At the HSE06 on r²SCAN geometries level, a Zn atom (bonded to 5 O at 2.02 to 2.18 Å) in amorphous InGaZnO4 (defect-free, quenched sample 5) (remark: such values missed their lab check; a learned potential made the glass) shows a ⁶⁷Zn NQCC (C_Q) of 20.9 MHz.

At the RPBE at r²SCAN's lattice level, a hydrogen–oxygen defect pair (H_{i}–O_{i}) in monoclinic zirconium oxide (charge +1, at a 3-fold site of O, C1 symmetry, local vibrational mode: the 2nd highest of 3, shared by the defect's O and H) (remark: its lab check passed, but had no case like this) shows a harm. freq. of 867 1/cm.

At the optB88-vdW//r²SCAN+rVV10 level, the reaction Ru(tmm)(CO)3 → Ru(tmm)(CO)2* + CO (Ru(tmm)(CO)3 = tricarbonyl(trimethylenemethane)ruthenium) at a full inhibitor layer of 1,3-dimethylimidazol-2-ylidene (bound by IMe + H* → C5H9N2*; 0.7 per nm²) on methylated amorphous SiO2 with 2.8 Si-CH3/nm² and 1.4 OH/nm² (model of SiOCH) (1.45 nm² cell) (remark: not checked against measurements; an unconfirmed saddle; one patch of a glass that a learned potential made; the slab may have a lower form) shows an apparent activation energy relative to the separated reactants of 0.88 eV, a barrier height measured from the adsorbed state of 1.58 eV and a ΔETS, inhibited minus uninhibited surface, each at its best site of -0.06 eV.

At the HISS level, an O vacancy holding two H in amorphous In-Ga-Zn oxide (In:Ga:Zn = 10:1:1) (mean over sites, Fermi level at the conduction band minimum, against ½O2 and ½H2) (remark: a learned potential made the glass; not checked against measurements) shows an E_f (q = +2) of 2.60 eV and an E_f (q = 0) of 3.98 eV.

At the r²SCAN on r²SCAN+rVV10 geometries level, one Ne atom in glassy phosphosilicate network of composition Si32P4O74 with 0.125 P atoms per Si (at one cell's bottleneck, in a ring of 10 Si, 1 P and 11 O atoms, centred 2.21 Å from the nearest atom of the undisturbed glass, closest contact Ne to O 2.41 Å) (remark: not checked against measurements; the glass is a bond-switching model) shows a percolation barrier for permeation through the glass, measured from the free gas of 0.38 eV and a diffusion barrier (highest point on the lowest-barrier path through the glass, relative to the lowest-energy site) of 0.44 eV.

At the r²SCAN+rVV10//rev-vdW-DF2 level, decomposition of adsorbed CNH2 to adsorbed NH2 and adsorbed atomic carbon on the Ir(111) surface (remark: the same calculation in rev-vdW-DF2 missed its lab check) shows an activation energy from the adsorbed reactant of 1.77 eV.

At the r²SCAN+rVV10 level, SiCl4 adsorbed on bare tetragonal SrTiO3(001) with SrO termination (coverage 0.83 per nm², intact) (remark: not checked against measurements; the real surface's reconstruction is left out; a bond of the surface opens) shows a binding energy to the surface (negative if bound) of -3.31 eV.

According to PBE0-D3(BJ)//ωB97X-D3(BJ), the reaction NbOF3(g) + e⁻ → NbF3(g) + O⁻(g) (remark: not checked against measurements; a ground state's spin is unsure) has an Eth (thermochemical, 0 K) of 6.19 eV.

According to RPBE on rescaled r²SCAN geometries, a free-standing (100) slab, 1.22 nm thick, of Al1 Pt1 (P213, cubic) (10 atomic layers, both faces Al/Pt-terminated and cut 0.92 Å above the next Al/Pt layer, 300 K, current along the more conductive in-plane <100> axis) (remark: not checked against measurements) has a G_ball/W (ΔEF = -0.2 eV) of 4.93 G₀/nm, a G_ball/W (ΔEF = -0.1 eV) of 5.12 G₀/nm, a G_ball/W (ΔEF = +0.1 eV) of 5.51 G₀/nm and a G_ball/W (ΔEF = +0.2 eV) of 5.81 G₀/nm.

According to scalar-relativistic MP2, a pair of neutral Fe and Au atoms in vacuum (lowest electronic state found, relative to the separate atoms) (remark: not checked against measurements) has an interaction energy ΔE_int at 1.4 Å of 26.02 eV, an interaction energy ΔE_int at 1.5 Å of 16.61 eV, an interaction energy ΔE_int at 1.6 Å of 9.851 eV, an interaction energy ΔE_int at 1.8 Å of 2.461 eV, an interaction energy ΔE_int at 2 Å of -0.696 eV and an interaction energy ΔE_int at 2.2 Å of -1.888 eV.

According to r²SCAN+rVV10//rev-vdW-DF2, the elementary step *AlH2(Me-amd) → *AlH2 + *Me-amd on Rh(111) (Me-amd: N,N'-dimethylacetamidinate) (remark: the same calculation in rev-vdW-DF2 missed its lab check; the slab's lower magnetic state isn't used) has an ETS − E(gas-phase reactant) of -3.47 eV.

At the ωB97M-V//ωB97X-D3(BJ) level, the reaction S(NH2)2⁺(g) → H2NS(g) + NH2⁺(g) (remark: not checked against measurements) shows an energy change on dissociation at 0 K of 5.63 eV.